Relaxed structures from a DFT study of F2 adsorbed on fluorinated rutile SnO2(110), with 4.7 terminal F and 4.7 bridging F per nm²

They can include metastable forms and reference structures, such as a clean host or a free molecule. Learned potentials proposed many of the starting structures, and made any amorphous part.

A slab (F26O84Sn48), relaxed in r2SCAN+rVV10 with the first 78 atoms held:
158
Lattice="11.7086 0 0 4.0184 10.9974 0 0 0 31" pbc="T T F"
F 2.622 1.834 5.001
F 5.241 3.667 5.001
F 7.865 5.499 5.001
F 10.487 7.33 5.001
F 13.108 9.16 5.001
F 4.019 10.996 5
F 7.162 0.92 5.77
F 9.783 2.751 5.77
F 12.404 4.586 5.769
F 3.317 6.419 5.77
F 5.939 8.251 5.77
F 8.559 10.085 5.769
Sn 11.705 0.003 6.897
Sn 2.618 1.837 6.897
Sn 5.239 3.67 6.898
Sn 7.86 5.502 6.898
Sn 10.481 7.336 6.897
Sn 13.102 9.168 6.897
O 9.626 0.186 7.003
O 4.697 1.655 7.011
O 12.247 2.019 7.004
O 7.318 3.487 7.01
O 3.159 3.853 7.006
O 9.939 5.321 7.011
O 5.781 5.686 7.006
O 12.559 7.154 7.012
O 8.402 7.519 7.005
O 3.473 8.987 7.01
O 11.023 9.352 7.005
O 6.094 10.82 7.011
Sn 5.851 0.004 7.1
Sn 8.472 1.837 7.101
Sn 11.093 3.67 7.098
Sn 13.714 5.503 7.1
Sn 4.627 7.336 7.1
Sn 7.248 9.169 7.099
O 7.161 0.921 8.353
O 9.782 2.755 8.352
O 12.402 4.587 8.352
O 3.316 6.42 8.352
O 5.937 8.254 8.352
O 8.558 10.087 8.352
O 11.704 0.006 8.982
O 2.617 1.838 8.983
O 5.239 3.671 8.984
O 7.86 5.503 8.984
O 10.481 7.336 8.983
O 13.102 9.17 8.983
Sn 1.308 0.92 10.277
Sn 3.929 2.753 10.277
Sn 6.55 4.586 10.278
Sn 9.171 6.419 10.278
Sn 11.792 8.252 10.277
Sn 14.413 10.085 10.277
O 9.217 0.771 10.363
Sn 7.162 0.921 10.416
O 5.106 1.071 10.364
O 11.839 2.604 10.364
Sn 9.783 2.753 10.415
O 7.727 2.903 10.363
O 2.751 4.437 10.364
Sn 12.404 4.586 10.414
O 10.348 4.736 10.364
O 5.373 6.27 10.362
Sn 3.317 6.42 10.415
O 12.969 6.569 10.362
O 7.994 8.103 10.363
Sn 5.938 8.252 10.415
O 3.882 8.402 10.363
O 10.614 9.936 10.362
Sn 8.559 10.085 10.415
O 6.503 10.235 10.362
O 11.706 0.004 11.594
O 2.618 1.837 11.595
O 5.239 3.671 11.595
O 7.86 5.504 11.595
O 10.482 7.336 11.595
O 13.102 9.169 11.594
O 7.161 0.922 12.454
O 9.782 2.754 12.454
O 12.403 4.587 12.453
O 3.317 6.42 12.453
O 5.937 8.253 12.453
O 8.558 10.086 12.453
Sn 11.705 0.005 13.631
Sn 2.618 1.838 13.632
Sn 5.239 3.671 13.632
Sn 7.86 5.504 13.632
Sn 10.482 7.337 13.633
Sn 13.101 9.169 13.633
O 9.649 0.154 13.684
O 4.674 1.689 13.685
O 12.27 1.988 13.683
O 7.295 3.521 13.685
O 3.183 3.82 13.684
O 9.916 5.354 13.687
O 5.804 5.653 13.684
O 12.537 7.187 13.683
O 8.426 7.486 13.685
O 3.449 9.02 13.686
O 11.046 9.319 13.681
O 6.071 10.853 13.685
Sn 5.851 0.005 13.771
Sn 8.472 1.838 13.771
Sn 11.093 3.671 13.771
Sn 13.714 5.504 13.771
Sn 4.627 7.337 13.772
Sn 7.248 9.169 13.771
O 7.162 0.921 15.065
O 9.783 2.753 15.065
O 12.405 4.587 15.065
O 3.316 6.419 15.065
O 5.939 8.252 15.065
O 8.559 10.085 15.065
O 11.706 0.008 15.693
O 2.616 1.84 15.695
O 5.238 3.673 15.695
O 7.857 5.504 15.694
O 10.483 7.341 15.695
O 13.098 9.169 15.695
Sn 1.307 0.923 16.948
Sn 3.927 2.756 16.947
Sn 6.548 4.588 16.949
Sn 9.17 6.42 16.941
Sn 14.414 10.087 16.941
O 9.239 0.74 17.043
O 5.082 1.105 17.038
O 11.862 2.573 17.045
O 7.703 2.937 17.042
O 2.773 4.406 17.045
O 10.323 4.768 17.036
O 5.394 6.238 17.045
O 12.945 6.604 17.042
O 8.016 8.072 17.043
Sn 11.791 8.255 16.958
O 3.861 8.436 17.035
O 10.637 9.905 17.045
O 6.48 10.27 17.042
Sn 7.161 0.922 17.151
Sn 9.782 2.754 17.151
Sn 12.402 4.589 17.151
Sn 3.315 6.422 17.152
Sn 5.938 8.253 17.151
Sn 8.558 10.087 17.151
F 11.704 0.004 18.274
F 2.619 1.838 18.278
F 5.238 3.67 18.278
F 7.861 5.504 18.275
F 10.475 7.323 18.272
F 13.118 9.17 18.272
F 7.147 0.923 19.05
F 9.779 2.756 19.048
F 12.398 4.595 19.049
F 3.311 6.428 19.049
F 5.937 8.257 19.048
F 8.562 10.1 19.05
F 11.053 9.313 20.199
F 11.821 8.22 20.626

A slab (F26O84Sn48), relaxed in r2SCAN+rVV10 with the first 78 atoms held:
158
Lattice="11.7086 0 0 4.0184 10.9974 0 0 0 31" pbc="T T F"
F 2.622 1.834 5.001
F 5.241 3.667 5.001
F 7.865 5.499 5.001
F 10.487 7.33 5.001
F 13.108 9.16 5.001
F 4.019 10.996 5
F 7.162 0.92 5.77
F 9.783 2.751 5.77
F 12.404 4.586 5.769
F 3.317 6.419 5.77
F 5.939 8.251 5.77
F 8.559 10.085 5.769
Sn 11.705 0.003 6.897
Sn 2.618 1.837 6.897
Sn 5.239 3.67 6.898
Sn 7.86 5.502 6.898
Sn 10.481 7.336 6.897
Sn 13.102 9.168 6.897
O 9.626 0.186 7.003
O 4.697 1.655 7.011
O 12.247 2.019 7.004
O 7.318 3.487 7.01
O 3.159 3.853 7.006
O 9.939 5.321 7.011
O 5.781 5.686 7.006
O 12.559 7.154 7.012
O 8.402 7.519 7.005
O 3.473 8.987 7.01
O 11.023 9.352 7.005
O 6.094 10.82 7.011
Sn 5.851 0.004 7.1
Sn 8.472 1.837 7.101
Sn 11.093 3.67 7.098
Sn 13.714 5.503 7.1
Sn 4.627 7.336 7.1
Sn 7.248 9.169 7.099
O 7.161 0.921 8.353
O 9.782 2.755 8.352
O 12.402 4.587 8.352
O 3.316 6.42 8.352
O 5.937 8.254 8.352
O 8.558 10.087 8.352
O 11.704 0.006 8.982
O 2.617 1.838 8.983
O 5.239 3.671 8.984
O 7.86 5.503 8.984
O 10.481 7.336 8.983
O 13.102 9.17 8.983
Sn 1.308 0.92 10.277
Sn 3.929 2.753 10.277
Sn 6.55 4.586 10.278
Sn 9.171 6.419 10.278
Sn 11.792 8.252 10.277
Sn 14.413 10.085 10.277
O 9.217 0.771 10.363
Sn 7.162 0.921 10.416
O 5.106 1.071 10.364
O 11.839 2.604 10.364
Sn 9.783 2.753 10.415
O 7.727 2.903 10.363
O 2.751 4.437 10.364
Sn 12.404 4.586 10.414
O 10.348 4.736 10.364
O 5.373 6.27 10.362
Sn 3.317 6.42 10.415
O 12.969 6.569 10.362
O 7.994 8.103 10.363
Sn 5.938 8.252 10.415
O 3.882 8.402 10.363
O 10.614 9.936 10.362
Sn 8.559 10.085 10.415
O 6.503 10.235 10.362
O 11.706 0.004 11.594
O 2.618 1.837 11.595
O 5.239 3.671 11.595
O 7.86 5.504 11.595
O 10.482 7.336 11.595
O 13.102 9.169 11.594
O 7.161 0.921 12.454
O 9.782 2.754 12.453
O 12.404 4.587 12.453
O 3.317 6.42 12.453
O 5.938 8.253 12.454
O 8.559 10.086 12.454
Sn 11.705 0.004 13.633
Sn 2.618 1.838 13.631
Sn 5.239 3.67 13.633
Sn 7.86 5.503 13.633
Sn 10.481 7.336 13.631
Sn 13.103 9.169 13.633
O 9.649 0.154 13.681
O 4.674 1.688 13.685
O 12.271 1.986 13.685
O 7.295 3.521 13.685
O 3.183 3.82 13.684
O 9.916 5.354 13.684
O 5.804 5.652 13.685
O 12.537 7.187 13.686
O 8.425 7.485 13.684
O 3.45 9.019 13.682
O 11.047 9.318 13.685
O 6.071 10.853 13.686
Sn 5.851 0.004 13.771
Sn 8.472 1.837 13.771
Sn 11.094 3.67 13.77
Sn 13.715 5.503 13.771
Sn 4.627 7.336 13.771
Sn 7.248 9.169 13.772
O 7.162 0.92 15.065
O 9.783 2.753 15.065
O 12.404 4.585 15.065
O 3.317 6.419 15.065
O 5.938 8.252 15.066
O 8.56 10.085 15.065
O 11.701 0.003 15.695
O 2.619 1.84 15.693
O 5.239 3.671 15.695
O 7.86 5.504 15.695
O 10.478 7.336 15.693
O 13.105 9.173 15.695
Sn 1.309 0.921 16.941
Sn 3.929 2.754 16.949
Sn 6.549 4.587 16.947
Sn 9.17 6.419 16.949
Sn 11.791 8.251 16.941
O 9.241 0.739 17.043
O 5.083 1.104 17.043
O 11.861 2.571 17.043
O 7.704 2.936 17.039
O 2.775 4.404 17.044
O 10.324 4.769 17.043
O 5.395 6.238 17.044
O 12.945 6.6 17.036
O 8.016 8.069 17.044
O 3.858 8.436 17.043
O 10.638 9.904 17.043
Sn 14.413 10.086 16.958
O 6.482 10.268 17.037
Sn 7.162 0.921 17.151
Sn 9.783 2.754 17.151
Sn 12.404 4.586 17.151
Sn 3.315 6.421 17.152
Sn 5.937 8.254 17.152
Sn 8.559 10.085 17.151
F 0.012 0.005 18.272
F 2.618 1.836 18.275
F 5.24 3.67 18.278
F 7.86 5.502 18.278
F 10.482 7.336 18.274
F 13.097 9.154 18.272
F 7.168 0.932 19.05
F 9.771 2.754 19.05
F 12.403 4.587 19.048
F 3.312 6.426 19.049
F 5.934 8.259 19.049
F 8.56 10.088 19.048
F 9.647 0.136 20.201
F 14.439 10.043 20.624

A slab (F26O84Sn48), relaxed in r2SCAN+rVV10 with the first 78 atoms held:
158
Lattice="11.7086 0 0 4.0184 10.9974 0 0 0 31" pbc="T T F"
F 2.622 1.834 5.001
F 5.241 3.667 5.001
F 7.865 5.499 5.001
F 10.487 7.33 5.001
F 13.108 9.16 5.001
F 4.019 10.996 5
F 7.162 0.92 5.77
F 9.783 2.751 5.77
F 12.404 4.586 5.769
F 3.317 6.419 5.77
F 5.939 8.251 5.77
F 8.559 10.085 5.769
Sn 11.705 0.003 6.897
Sn 2.618 1.837 6.897
Sn 5.239 3.67 6.898
Sn 7.86 5.502 6.898
Sn 10.481 7.336 6.897
Sn 13.102 9.168 6.897
O 9.626 0.186 7.003
O 4.697 1.655 7.011
O 12.247 2.019 7.004
O 7.318 3.487 7.01
O 3.159 3.853 7.006
O 9.939 5.321 7.011
O 5.781 5.686 7.006
O 12.559 7.154 7.012
O 8.402 7.519 7.005
O 3.473 8.987 7.01
O 11.023 9.352 7.005
O 6.094 10.82 7.011
Sn 5.851 0.004 7.1
Sn 8.472 1.837 7.101
Sn 11.093 3.67 7.098
Sn 13.714 5.503 7.1
Sn 4.627 7.336 7.1
Sn 7.248 9.169 7.099
O 7.161 0.921 8.353
O 9.782 2.755 8.352
O 12.402 4.587 8.352
O 3.316 6.42 8.352
O 5.937 8.254 8.352
O 8.558 10.087 8.352
O 11.704 0.006 8.982
O 2.617 1.838 8.983
O 5.239 3.671 8.984
O 7.86 5.503 8.984
O 10.481 7.336 8.983
O 13.102 9.17 8.983
Sn 1.308 0.92 10.277
Sn 3.929 2.753 10.277
Sn 6.55 4.586 10.278
Sn 9.171 6.419 10.278
Sn 11.792 8.252 10.277
Sn 14.413 10.085 10.277
O 9.217 0.771 10.363
Sn 7.162 0.921 10.416
O 5.106 1.071 10.364
O 11.839 2.604 10.364
Sn 9.783 2.753 10.415
O 7.727 2.903 10.363
O 2.751 4.437 10.364
Sn 12.404 4.586 10.414
O 10.348 4.736 10.364
O 5.373 6.27 10.362
Sn 3.317 6.42 10.415
O 12.969 6.569 10.362
O 7.994 8.103 10.363
Sn 5.938 8.252 10.415
O 3.882 8.402 10.363
O 10.614 9.936 10.362
Sn 8.559 10.085 10.415
O 6.503 10.235 10.362
O 11.706 0.004 11.594
O 2.618 1.837 11.595
O 5.239 3.671 11.595
O 7.86 5.504 11.595
O 10.482 7.336 11.595
O 13.102 9.169 11.594
O 7.162 0.921 12.454
O 9.783 2.753 12.454
O 12.404 4.587 12.453
O 3.317 6.419 12.453
O 5.938 8.252 12.453
O 8.559 10.085 12.453
Sn 11.706 0.005 13.633
Sn 2.617 1.837 13.633
Sn 5.239 3.67 13.632
Sn 7.86 5.503 13.633
Sn 10.482 7.336 13.632
Sn 13.102 9.169 13.631
O 9.65 0.153 13.686
O 4.674 1.688 13.685
O 12.27 1.987 13.683
O 7.295 3.521 13.684
O 3.183 3.819 13.687
O 9.916 5.354 13.684
O 5.805 5.653 13.685
O 12.537 7.186 13.684
O 8.426 7.485 13.685
O 3.45 9.02 13.684
O 11.047 9.318 13.685
O 6.072 10.852 13.682
Sn 5.851 0.005 13.771
Sn 8.473 1.837 13.772
Sn 11.094 3.67 13.771
Sn 13.715 5.503 13.771
Sn 4.627 7.336 13.771
Sn 7.249 9.169 13.771
O 7.16 0.922 15.065
O 9.783 2.755 15.066
O 12.403 4.587 15.065
O 3.316 6.421 15.065
O 5.938 8.253 15.065
O 8.559 10.086 15.065
O 0.001 0.005 15.695
O 2.616 1.834 15.695
O 5.242 3.67 15.694
O 7.861 5.502 15.695
O 10.482 7.335 15.695
O 13.101 9.166 15.693
Sn 3.929 2.755 16.941
Sn 6.551 4.587 16.949
Sn 9.172 6.419 16.947
Sn 11.792 8.252 16.948
Sn 14.412 10.085 16.941
O 9.238 0.738 17.036
Sn 1.308 0.92 16.959
O 5.082 1.102 17.043
O 11.863 2.57 17.043
O 7.705 2.937 17.045
O 2.776 4.407 17.036
O 10.326 4.768 17.045
O 5.397 6.238 17.042
O 12.946 6.602 17.044
O 8.017 8.07 17.038
O 3.86 8.435 17.043
O 10.637 9.902 17.042
O 6.48 10.267 17.044
Sn 7.161 0.921 17.151
Sn 9.784 2.752 17.152
Sn 12.405 4.585 17.152
Sn 3.317 6.42 17.151
Sn 5.938 8.252 17.151
Sn 8.559 10.085 17.151
F 11.69 0.004 18.272
F 2.623 1.852 18.272
F 5.238 3.67 18.275
F 7.861 5.504 18.278
F 10.48 7.336 18.278
F 13.103 9.17 18.274
F 7.161 0.918 19.048
F 9.787 2.747 19.049
F 12.409 4.58 19.049
F 3.32 6.419 19.048
F 5.95 8.252 19.05
F 8.555 10.073 19.05
F 6.069 10.858 20.195
F 1.286 0.95 20.634
